Simulation summary

vdW-DF2 run on Ga6 K1 (space group Pm-3m) finished: density of electronic states g(E) within roughly 0.2 eV on either side of the Fermi level = 0.483 states/eV per atom
r2SCAN meta-GGA run on Au5 Ba2 P1 Sb2 (space group P-4m2) (remark: doubtful) finished: density of electronic states g(E) within roughly 0.2 eV on either side of the Fermi level = 0.252 states/eV per atom
r²SCAN-L run on Co2 Fe1 Ni1 (space group P4/mmm) finished: density of electronic states g(E) within roughly 0.2 eV on either side of the Fermi level = 0.805 states/eV per atom, Fermi velocity averaged over the Fermi surface = 3.702 10⁵ m/s, DOS spin polarization near EF = -63.02 %, highest spin magnetic moment among all atomic sites = 2.700 μB
DFT-LDA run on Mn2FePdNi2 (space group P3m1) finished: density of electronic states g(E) within roughly 0.2 eV on either side of the Fermi level = 1.174 states/eV per atom, DOS spin polarization near EF = -24.71 %, highest spin magnetic moment among all atomic sites = 3.233 μB
r2SCAN meta-GGA run on Ag2CuAl3 (space group P3m1) finished: density of electronic states g(E) within roughly 0.2 eV on either side of the Fermi level = 0.279 states/eV per atom
DFT (PBEsol) run on tantalum(IV) oxide (space group Fm-3m) finished: density of electronic states g(E) within roughly 0.2 eV on either side of the Fermi level = 1.399 states/eV per atom, Fermi velocity averaged over the Fermi surface = 1.882 10⁵ m/s, energy difference ΔE vs. the rutile-type polymorph = 255.2 meV atom⁻¹
DFT (PBEsol) run on V3NbRu2 (space group P4/mmm) finished: density of electronic states g(E) within roughly 0.2 eV on either side of the Fermi level = 1.114 states/eV per atom, VRH shear modulus G = 72.98 GPa, polycrystalline Young's modulus (Hill) = 198.9 GPa, C11 = 346.6 GPa, C12 = 214.2 GPa, C13 = 167.9 GPa
HSE06 hybrid DFT run on Bi1 Ga1 Na1 (space group C2/m), +3.6% shear strain between [100] and [010] finished: density of electronic states g(E) within roughly 0.2 eV on either side of the Fermi level = 0.042 states/eV per atom
DFT (PBEsol) run on Ir1 Ti5 (space group Cmmm) finished: density of electronic states g(E) within roughly 0.2 eV on either side of the Fermi level = 1.654 states/eV per atom, VRH shear modulus G = 50.97 GPa, polycrystalline Young's modulus (Hill) = 137.6 GPa, total-energy difference E − E_C2/m = 3.25 meV atom⁻¹, isotropic Poisson ratio (VRH) = 0.350, longitudinal wave velocity of the polycrystalline aggregate = 5.352 km/s
DFT (PBEsol) run on Au1 In1 Ni4 (space group C2/m), at 7.5 GPa finished: density of electronic states g(E) within roughly 0.2 eV on either side of the Fermi level = 1.138 states/eV per atom
DFT (PBEsol) run on Nb3CrC2N2 (space group P3m1), on the lattice of Nb3MoC2N2 finished: density of electronic states g(E) within roughly 0.2 eV on either side of the Fermi level = 0.541 states/eV per atom
AM05 run on Ge1 Zn3 (space group P63/mmc) finished: density of electronic states g(E) within roughly 0.2 eV on either side of the Fermi level = 0.310 states/eV per atom
LDA (VWN) run on Ag6 Au1 (space group R-3m), at 10 GPa finished: density of electronic states g(E) within roughly 0.2 eV on either side of the Fermi level = 0.268 states/eV per atom
DFT-LDA run on F1 N2 Rb2 (space group C2/m) finished: density of electronic states g(E) within roughly 0.2 eV on either side of the Fermi level = 0.487 states/eV per atom
r2SCAN meta-GGA run on Sr3Zn4Si2 (space group C2/m), at 3 GPa finished: density of electronic states g(E) within roughly 0.2 eV on either side of the Fermi level = 0.404 states/eV per atom
r2SCAN meta-GGA run on Co4 Mn1 Pt1 (space group P2/m), +3% uniaxial strain along [100] finished: density of electronic states g(E) within roughly 0.2 eV on either side of the Fermi level = 0.671 states/eV per atom, DOS spin polarization near EF = -53.38 %, highest spin magnetic moment among all atomic sites = 3.567 μB
r²SCAN-L run on In1 N1 Ti2 (space group P63/mmc) finished: density of electronic states g(E) within roughly 0.2 eV on either side of the Fermi level = 0.565 states/eV per atom
r2SCAN meta-GGA run on Ba2SrRhSe6 (space group Fm-3m) finished: density of electronic states g(E) within roughly 0.2 eV on either side of the Fermi level = 1.036 states/eV per atom, DOS spin polarization near EF = -44.24 %, highest spin magnetic moment among all atomic sites = 0.414 μB
BLYP run on Cu3 Ti2 (space group P4/nmm) finished: density of electronic states g(E) within roughly 0.2 eV on either side of the Fermi level = 0.496 states/eV per atom, DOS spin polarization near EF = -5.61 %, highest spin magnetic moment among all atomic sites = 0.280 μB
DFT (PBEsol) run on A15 V3Ge (space group Pm-3n) finished: density of electronic states g(E) within roughly 0.2 eV on either side of the Fermi level = 1.534 states/eV per atom
DFT-LDA run on Ba2IrCuAl4 (space group Amm2) finished: density of electronic states g(E) within roughly 0.2 eV on either side of the Fermi level = 0.557 states/eV per atom
mBEEF run on Hf1 N2 Si1 Zr4 (space group P-6m2), +1.2% biaxial strain in the (0001) plane finished: density of electronic states g(E) within roughly 0.2 eV on either side of the Fermi level = 0.600 states/eV per atom
PBEsol+SOC run on C1 Co2 Mg1 Rh1 (space group P4/mmm), +1.5% biaxial strain in the (001) plane finished: density of electronic states g(E) within roughly 0.2 eV on either side of the Fermi level = 0.649 states/eV per atom, highest spin magnetic moment among all atomic sites = 0.530 μB, largest absolute orbital contribution to an atom's magnetic moment = 0.006 μB
SG4 run on ordered ScNbFeSi0.5Ge1.5 (space group Cm) finished: density of electronic states g(E) within roughly 0.2 eV on either side of the Fermi level = 0.710 states/eV per atom
r2SCAN meta-GGA run on zinc telluride (space group P63/mmc) finished: density of electronic states g(E) within roughly 0.2 eV on either side of the Fermi level = 0.267 states/eV per atom, Fermi velocity averaged over the Fermi surface = 4.965 10⁵ m/s, energy per atom referenced to form 1 in space group P63mc = 354.7 meV atom⁻¹
DFT-LDA run on Cr7 Ge1 (space group Pm-3) finished: density of electronic states g(E) within roughly 0.2 eV on either side of the Fermi level = 0.952 states/eV per atom
HSE03 run on Nb6AlIn (space group Pm-3) finished: density of electronic states g(E) within roughly 0.2 eV on either side of the Fermi level = 1.043 states/eV per atom
DFT (PBEsol) run on TaNbVN3 (space group P3m1), +0.5% biaxial strain in the (0001) plane finished: density of electronic states g(E) within roughly 0.2 eV on either side of the Fermi level = 0.135 states/eV per atom, E(ε) − E(0) = 1.079 meV atom⁻¹, mean biaxial stress (tension positive) = 3.848 GPa
DFT (PBEsol) run on Cr6SnP (space group Pm-3) finished: density of electronic states g(E) within roughly 0.2 eV on either side of the Fermi level = 0.894 states/eV per atom, VRH shear modulus G = 102.6 GPa, polycrystalline Young's modulus (Hill) = 260.0 GPa, C11 = 337.5 GPa, C12 = 110.9 GPa, C44 = 96.00 GPa
HSE06 hybrid DFT run on Ge3 S1 Se2 (space group Amm2) finished: density of electronic states g(E) within roughly 0.2 eV on either side of the Fermi level = 0.044 states/eV per atom
BEEF-vdW run on Ag3CuSe2 (space group R32), -1% biaxial strain in the (11-20) plane finished: density of electronic states g(E) within roughly 0.2 eV on either side of the Fermi level = 0.065 states/eV per atom, E(ε) − E(0) = 1.070 meV atom⁻¹, mean biaxial stress (tension positive) = -0.733 GPa
DFT (PBEsol) run on Pd1 Pt1 Sb2 Yb2 (space group P-4m2) (remark: doubtful: the average over energy may be far from the value at the Fermi level itself, and can even change the other way) finished: density of electronic states g(E) within roughly 0.2 eV on either side of the Fermi level = 5.826 states/eV per atom